Relaxed structures from a DFT study of RuCl2(CO)3 adsorbed on Ru/Si-terminated CsCl-type RuSi(110) precovered with 16.5 Ru per nm²

They can include metastable forms and reference structures, such as a clean host or a free molecule. Learned potentials proposed many of the starting structures, and made any amorphous part.

A slab (C3Cl2O3Ru49Si32), relaxed in rev-vdW-DF2 with the first 32 atoms held:
89
Lattice="10.1525 0 0 -3.3842 9.5719 0 0 0 27.5" pbc="T T F"
Ru 0.846 1.196 6
Si 3.384 1.196 6
Ru 5.922 1.196 6
Si 8.46 1.196 6
Si 0 3.59 6
Ru 2.538 3.59 6
Si 5.076 3.59 6
Ru 7.614 3.59 6
Ru -0.846 5.982 6
Si 1.692 5.982 6
Ru 4.23 5.982 6
Si 6.768 5.982 6
Si -1.692 8.375 6
Ru 0.846 8.375 6
Si 3.384 8.375 6
Ru 5.922 8.375 6
Si 0 0 8.072
Ru 2.538 0 8.072
Si 5.076 0 8.072
Ru 7.614 0 8.072
Ru -0.846 2.393 8.072
Si 1.692 2.393 8.072
Ru 4.23 2.393 8.072
Si 6.768 2.393 8.072
Si -1.692 4.786 8.072
Ru 0.846 4.786 8.072
Si 3.384 4.786 8.072
Ru 5.922 4.786 8.072
Ru -2.538 7.179 8.072
Si 0 7.179 8.072
Ru 2.538 7.179 8.072
Si 5.076 7.179 8.072
Ru 0.821 1.212 10.121
Ru 5.904 1.213 10.122
Si 8.448 1.188 10.14
Si 0.004 3.604 10.137
Ru 2.569 3.573 10.12
Ru 7.64 3.574 10.113
Ru -0.87 5.999 10.118
Ru 4.201 6.002 10.113
Ru 0.872 8.351 10.127
Ru 5.941 8.359 10.129
Si 3.39 1.198 10.151
Si 5.078 3.59 10.166
Si 1.699 5.976 10.164
Si 6.762 5.971 10.154
Si -1.689 8.372 10.152
Si 3.388 8.368 10.151
Ru 2.539 0.001 12.13
Ru 7.589 0.014 12.149
Ru 0.851 4.761 12.11
Ru 5.898 4.787 12.101
Si 0.007 0.009 12.211
Si 5.09 0.016 12.205
Si 1.675 2.396 12.176
Si 6.727 2.416 12.242
Ru 9.271 2.393 12.225
Si 3.383 4.786 12.247
Si 8.449 4.795 12.202
Ru -2.512 7.188 12.245
Si 0.025 7.157 12.209
Si 5.095 7.196 12.2
Ru 4.191 2.374 12.252
Ru 2.561 7.168 12.26
Ru 6.04 1.106 14.147
Ru 0.97 1.197 14.103
Ru 2.454 3.614 14.137
Ru 7.503 3.714 14.112
Ru -0.804 5.945 14.104
Ru 4.41 5.892 14.149
Ru 0.788 8.43 14.08
Ru 5.853 8.447 14.105
Ru 8.562 1.333 14.47
Ru -1.733 8.337 14.506
Ru 3.424 1.215 14.621
Ru -0.182 3.361 14.615
Ru 3.357 8.293 14.624
Ru 4.978 3.397 14.741
Ru 1.802 6.157 14.672
Ru 6.994 6.342 14.854
C 5.232 4.993 15.999
Cl 0.141 5.082 16.217
C 2.94 6.704 16.293
Cl 4.934 1.618 16.386
Ru 3.322 4.804 16.417
O 6.225 5.569 16.56
O 3.258 7.832 16.704
C 3.396 4.447 18.285
O 3.454 4.279 19.428

A slab (C3Cl2O3Ru49Si32), relaxed in rev-vdW-DF2 with the first 32 atoms held:
89
Lattice="10.1525 0 0 -3.3842 9.5719 0 0 0 27.5" pbc="T T F"
Ru 0.846 1.196 6
Si 3.384 1.196 6
Ru 5.922 1.196 6
Si 8.46 1.196 6
Si 0 3.59 6
Ru 2.538 3.59 6
Si 5.076 3.59 6
Ru 7.614 3.59 6
Ru -0.846 5.982 6
Si 1.692 5.982 6
Ru 4.23 5.982 6
Si 6.768 5.982 6
Si -1.692 8.375 6
Ru 0.846 8.375 6
Si 3.384 8.375 6
Ru 5.922 8.375 6
Si 0 0 8.072
Ru 2.538 0 8.072
Si 5.076 0 8.072
Ru 7.614 0 8.072
Ru -0.846 2.393 8.072
Si 1.692 2.393 8.072
Ru 4.23 2.393 8.072
Si 6.768 2.393 8.072
Si -1.692 4.786 8.072
Ru 0.846 4.786 8.072
Si 3.384 4.786 8.072
Ru 5.922 4.786 8.072
Ru -2.538 7.179 8.072
Si 0 7.179 8.072
Ru 2.538 7.179 8.072
Si 5.076 7.179 8.072
Ru 0.825 1.215 10.13
Ru 5.9 1.215 10.115
Si 8.451 1.191 10.142
Ru 2.561 3.567 10.125
Si 5.085 3.585 10.139
Ru 7.646 3.569 10.121
Ru -0.88 6.001 10.134
Ru 4.206 6.005 10.105
Si 6.755 5.985 10.149
Si -1.697 8.379 10.146
Ru 0.87 8.365 10.135
Ru 5.953 8.357 10.111
Si 3.394 1.188 10.163
Si -0.004 3.596 10.153
Si 1.7 5.989 10.154
Si 3.393 8.376 10.169
Ru 7.634 0.01 12.091
Ru 0.846 4.793 12.144
Si 3.374 4.759 12.143
Ru 5.908 4.804 12.087
Si 0.013 0.037 12.183
Si 1.689 2.389 12.213
Ru 4.249 2.353 12.247
Si 6.766 2.386 12.21
Si 8.421 4.783 12.218
Si 0.009 7.18 12.18
Ru -0.85 9.559 12.156
Ru -0.849 2.427 12.263
Ru 2.555 7.167 12.253
Si 5.067 7.176 12.281
Ru 7.582 7.203 12.272
Si 1.729 9.554 12.27
Ru 6.089 1.128 14.147
Ru 0.901 1.156 14.113
Ru 2.522 3.625 14.076
Ru 7.447 3.665 14.121
Ru 4.297 5.795 14.105
Ru -0.786 5.963 14.066
Ru 0.752 8.364 14.114
Ru 5.797 8.594 14.153
Ru 3.459 1.241 14.494
Ru -0.045 3.573 14.49
Ru 1.731 5.992 14.638
Ru 6.814 6.092 14.554
Ru -1.82 8.277 14.588
Ru 3.242 8.166 14.732
Ru 8.688 1.596 14.867
Ru 4.875 3.265 14.883
C 4.837 8.969 15.915
C 3.004 6.655 16.195
O 8.301 0.506 16.547
Ru 4.927 7.037 16.488
Cl 7.548 7.117 16.563
O 2.019 6.201 16.798
Cl 5.125 4.326 16.912
C 4.634 7.35 18.338
O 4.399 7.563 19.445

A slab (C3Cl2O3Ru49Si32), relaxed in rev-vdW-DF2 with the first 32 atoms held:
89
Lattice="10.1525 0 0 -3.3842 9.5719 0 0 0 27.5" pbc="T T F"
Ru 0.846 1.196 6
Si 3.384 1.196 6
Ru 5.922 1.196 6
Si 8.46 1.196 6
Si 0 3.59 6
Ru 2.538 3.59 6
Si 5.076 3.59 6
Ru 7.614 3.59 6
Ru -0.846 5.982 6
Si 1.692 5.982 6
Ru 4.23 5.982 6
Si 6.768 5.982 6
Si -1.692 8.375 6
Ru 0.846 8.375 6
Si 3.384 8.375 6
Ru 5.922 8.375 6
Si 0 0 8.072
Ru 2.538 0 8.072
Si 5.076 0 8.072
Ru 7.614 0 8.072
Ru -0.846 2.393 8.072
Si 1.692 2.393 8.072
Ru 4.23 2.393 8.072
Si 6.768 2.393 8.072
Si -1.692 4.786 8.072
Ru 0.846 4.786 8.072
Si 3.384 4.786 8.072
Ru 5.922 4.786 8.072
Ru -2.538 7.179 8.072
Si 0 7.179 8.072
Ru 2.538 7.179 8.072
Si 5.076 7.179 8.072
Ru 0.876 1.175 10.123
Ru 5.938 1.185 10.115
Ru 2.512 3.605 10.134
Si 5.072 3.575 10.144
Ru 7.593 3.598 10.122
Ru -0.82 5.96 10.119
Ru 4.247 5.96 10.115
Si 6.776 5.988 10.133
Ru 0.807 8.393 10.124
Si 3.388 8.377 10.143
Ru 5.908 8.39 10.1
Si 3.381 1.191 10.153
Si 8.465 1.189 10.172
Si -0.007 3.579 10.16
Si 1.686 5.988 10.155
Si -1.694 8.377 10.178
Ru 4.246 2.388 12.141
Ru 9.317 2.356 12.126
Ru 2.506 7.174 12.111
Ru 7.584 7.168 12.095
Si 5.086 0.005 12.198
Si 1.689 2.409 12.187
Si 6.796 2.368 12.228
Si -1.681 4.802 12.189
Si 3.389 4.807 12.227
Ru 5.92 4.775 12.227
Si 5.071 7.169 12.159
Ru 4.214 9.52 12.195
Si 0.013 0.004 12.27
Ru 2.536 0.013 12.273
Ru 0.829 4.813 12.264
Si -0.038 7.214 12.261
Ru 5.831 1.245 14.129
Ru 2.61 3.514 14.094
Ru 7.729 3.575 14.085
Ru -0.93 6.014 14.131
Ru 4.169 6.118 14.1
Ru 5.993 8.294 14.111
Ru 1.008 8.356 14.133
Ru 0.79 1.326 14.167
Ru 5.138 3.694 14.463
Ru 1.675 5.939 14.495
Ru 8.357 1.153 14.6
Ru 3.382 1.149 14.704
Ru 6.574 5.723 14.667
Ru -1.575 8.534 14.731
Ru 0.255 3.931 14.829
Ru 3.506 8.566 14.755
C -0.66 1.935 16.042
C 1.791 0.359 16.201
Cl -2.036 6.627 16.25
Ru 10.014 0.087 16.46
O -0.377 3.059 16.56
O 2.775 0.974 16.692
Cl 4.474 8.314 16.841
C 0.042 0.292 18.344
O 0.159 0.477 19.475

A slab (C3Cl2O3Ru49Si32), relaxed in rev-vdW-DF2 with the first 32 atoms held:
89
Lattice="10.1525 0 0 -3.3842 9.5719 0 0 0 27.5" pbc="T T F"
Ru 0.846 1.196 6
Si 3.384 1.196 6
Ru 5.922 1.196 6
Si 8.46 1.196 6
Si 0 3.59 6
Ru 2.538 3.59 6
Si 5.076 3.59 6
Ru 7.614 3.59 6
Ru -0.846 5.982 6
Si 1.692 5.982 6
Ru 4.23 5.982 6
Si 6.768 5.982 6
Si -1.692 8.375 6
Ru 0.846 8.375 6
Si 3.384 8.375 6
Ru 5.922 8.375 6
Si 0 0 8.072
Ru 2.538 0 8.072
Si 5.076 0 8.072
Ru 7.614 0 8.072
Ru -0.846 2.393 8.072
Si 1.692 2.393 8.072
Ru 4.23 2.393 8.072
Si 6.768 2.393 8.072
Si -1.692 4.786 8.072
Ru 0.846 4.786 8.072
Si 3.384 4.786 8.072
Ru 5.922 4.786 8.072
Ru -2.538 7.179 8.072
Si 0 7.179 8.072
Ru 2.538 7.179 8.072
Si 5.076 7.179 8.072
Ru 0.811 1.225 10.122
Si 3.374 1.202 10.143
Ru 5.891 1.221 10.123
Si 8.455 1.175 10.139
Si 0.013 3.588 10.126
Ru 2.575 3.572 10.105
Si 5.071 3.6 10.143
Ru 7.649 3.569 10.139
Ru -0.876 6.005 10.112
Si 1.691 5.984 10.149
Ru 4.207 6.008 10.136
Si -1.688 8.382 10.148
Ru 0.872 8.357 10.109
Ru 5.956 8.36 10.134
Si 6.773 5.994 10.156
Si 3.378 8.371 10.167
Ru 2.554 0.021 12.089
Ru 7.616 0.003 12.119
Ru 0.835 4.749 12.061
Ru 5.927 4.798 12.143
Si 5.078 0.004 12.195
Ru 4.219 2.432 12.245
Si 6.766 2.387 12.183
Si -1.677 4.772 12.21
Si 3.371 4.802 12.215
Si -0.013 7.149 12.202
Si 5.072 7.199 12.241
Ru -0.823 2.343 12.279
Si 1.705 2.373 12.254
Ru -2.523 7.165 12.263
Ru 2.506 7.185 12.284
Si 6.781 9.528 12.254
Ru 6.004 1.17 14.079
Ru 7.497 3.626 14.099
Ru 2.341 3.769 14.124
Ru -0.729 5.837 14.107
Ru 4.262 5.95 14.126
Ru 0.69 8.448 14.098
Ru 0.973 1.052 14.17
Ru 5.815 8.436 14.154
Ru 8.542 1.316 14.535
Ru 4.996 3.553 14.545
Ru 6.813 6.048 14.503
Ru 3.487 1.423 14.604
Ru -0.17 3.361 14.579
Ru 3.252 8.315 14.661
Ru 1.803 6.188 14.774
Ru -1.865 8.036 14.854
C -0.198 7.517 15.994
O 0.297 6.35 16.252
C 2.247 8.868 16.423
Cl 4.088 2.655 16.539
Cl 1.219 0.216 16.567
Ru 0.366 9.268 16.659
O 3.334 8.645 16.923
C 0.5 8.878 18.521
O 0.621 8.587 19.63

A slab (C3Cl2O3Ru49Si32), relaxed in rev-vdW-DF2 with the first 32 atoms held:
89
Lattice="10.1525 0 0 -3.3842 9.5719 0 0 0 27.5" pbc="T T F"
Ru 0.846 1.196 6
Si 3.384 1.196 6
Ru 5.922 1.196 6
Si 8.46 1.196 6
Si 0 3.59 6
Ru 2.538 3.59 6
Si 5.076 3.59 6
Ru 7.614 3.59 6
Ru -0.846 5.982 6
Si 1.692 5.982 6
Ru 4.23 5.982 6
Si 6.768 5.982 6
Si -1.692 8.375 6
Ru 0.846 8.375 6
Si 3.384 8.375 6
Ru 5.922 8.375 6
Si 0 0 8.072
Ru 2.538 0 8.072
Si 5.076 0 8.072
Ru 7.614 0 8.072
Ru -0.846 2.393 8.072
Si 1.692 2.393 8.072
Ru 4.23 2.393 8.072
Si 6.768 2.393 8.072
Si -1.692 4.786 8.072
Ru 0.846 4.786 8.072
Si 3.384 4.786 8.072
Ru 5.922 4.786 8.072
Ru -2.538 7.179 8.072
Si 0 7.179 8.072
Ru 2.538 7.179 8.072
Si 5.076 7.179 8.072
Ru 0.813 1.214 10.137
Ru 5.904 1.212 10.112
Si -0.012 3.585 10.148
Ru 2.556 3.579 10.127
Ru 7.643 3.567 10.111
Ru -0.867 5.998 10.126
Si 1.692 5.966 10.138
Ru 4.207 6.001 10.113
Si 6.761 5.979 10.14
Ru 0.87 8.356 10.125
Si 3.397 8.382 10.142
Ru 5.946 8.363 10.12
Si 3.397 1.206 10.158
Si 8.448 1.197 10.168
Si 5.084 3.592 10.175
Si -1.689 8.388 10.151
Ru 7.588 0.001 12.117
Ru 5.952 4.807 12.094
Ru 2.55 0.019 12.15
Si 5.081 0.002 12.181
Si 10.123 0.027 12.214
Si 1.697 2.393 12.19
Ru 4.251 2.397 12.235
Si -1.695 4.816 12.189
Ru 0.839 4.769 12.152
Si 3.405 4.759 12.239
Ru 2.549 7.138 12.233
Ru -2.541 7.233 12.239
Si -0.005 7.185 12.191
Si 5.082 7.177 12.208
Si 6.757 2.386 12.262
Ru 9.273 2.422 12.287
Ru 0.908 1.174 14.09
Ru 2.45 3.579 14.115
Ru -0.777 5.944 14.094
Ru 4.384 5.875 14.112
Ru 0.821 8.415 14.076
Ru 5.847 8.436 14.108
Ru 5.991 1.074 14.152
Ru 7.466 3.743 14.163
Ru 1.763 6.027 14.458
Ru -1.708 8.352 14.486
Ru -0.093 3.537 14.59
Ru 3.399 1.179 14.66
Ru 8.545 1.366 14.727
Ru 3.209 8.04 14.671
Ru 4.899 3.402 14.771
Ru 7.014 6.35 14.806
C 6.401 4.32 15.907
C 4.873 1.767 16.154
Cl 4.726 8.936 16.253
Ru 6.706 2.437 16.466
O 6.545 5.419 16.542
O 3.903 1.245 16.743
Cl -0.879 2.618 16.652
C 6.473 2.373 18.355
O 6.289 2.368 19.494

A slab (Ru48Si32), relaxed in rev-vdW-DF2 with the first 32 atoms held:
80
Lattice="10.1525 0 0 -3.3842 9.5719 0 0 0 27.5" pbc="T T F"
Ru 0.846 1.196 6
Si 3.384 1.196 6
Ru 5.922 1.196 6
Si 8.46 1.196 6
Si 0 3.59 6
Ru 2.538 3.59 6
Si 5.076 3.59 6
Ru 7.614 3.59 6
Ru -0.846 5.982 6
Si 1.692 5.982 6
Ru 4.23 5.982 6
Si 6.768 5.982 6
Si -1.692 8.375 6
Ru 0.846 8.375 6
Si 3.384 8.375 6
Ru 5.922 8.375 6
Si 0 0 8.072
Ru 2.538 0 8.072
Si 5.076 0 8.072
Ru 7.614 0 8.072
Ru -0.846 2.393 8.072
Si 1.692 2.393 8.072
Ru 4.23 2.393 8.072
Si 6.768 2.393 8.072
Si -1.692 4.786 8.072
Ru 0.846 4.786 8.072
Si 3.384 4.786 8.072
Ru 5.922 4.786 8.072
Ru -2.538 7.179 8.072
Si 0 7.179 8.072
Ru 2.538 7.179 8.072
Si 5.076 7.179 8.072
Ru 0.808 1.223 10.124
Si 3.379 1.19 10.139
Ru 5.884 1.223 10.123
Si 8.457 1.191 10.137
Si 0.004 3.596 10.139
Ru 2.576 3.562 10.124
Si 5.08 3.595 10.137
Ru 7.653 3.562 10.123
Ru -0.885 6.009 10.124
Si 1.688 5.977 10.137
Ru 4.192 6.01 10.123
Si 6.764 5.976 10.139
Ru 0.885 8.348 10.124
Ru 5.96 8.347 10.123
Si -1.688 8.38 10.137
Si 3.389 8.382 10.139
Ru 7.616 0.001 12.085
Ru 0.847 4.787 12.085
Ru 5.921 4.784 12.085
Ru -0.847 9.57 12.085
Si 5.076 0.001 12.238
Si 1.692 2.393 12.239
Si 6.768 2.393 12.236
Si -1.692 4.785 12.24
Si 3.384 4.787 12.238
Si 0 7.179 12.239
Si 5.077 7.179 12.238
Si -3.384 9.571 12.237
Ru -0.846 2.393 12.268
Ru 4.229 2.393 12.268
Ru -2.539 7.177 12.268
Ru 2.539 7.179 12.268
Ru 0.995 1.089 14.147
Ru 6.071 1.093 14.146
Ru 2.388 3.697 14.148
Ru 7.464 3.693 14.147
Ru -0.695 5.875 14.148
Ru 4.38 5.877 14.147
Ru 0.696 8.482 14.147
Ru 5.774 8.48 14.147
Ru 3.508 1.374 14.567
Ru 8.588 1.377 14.566
Ru -0.126 3.41 14.568
Ru 4.947 3.408 14.567
Ru 1.821 6.165 14.568
Ru 6.895 6.159 14.569
Ru -1.82 8.193 14.568
Ru 3.259 8.199 14.567
